Formula; Space group; Theory; Maximum spin magnetic moment on a single atom [μB]
Lu5Mn2C7; Cmmm; PBE; 0.830